reaction IrF6* → IrF5* + F* on Si-terminated IrSi(011) (axes b < a < c) precovered with 3.8 N(CH3)2 per nm², simulation cell of 1.57 nm² in the surface plane | RPBE//rev-vdW-DF2 (remark: the layer rearranges into a higher form than its reference, and a lower one may exist; any barrier to entering the layer is left out) | TS energy vs. gas-phase reactant -2.40 eV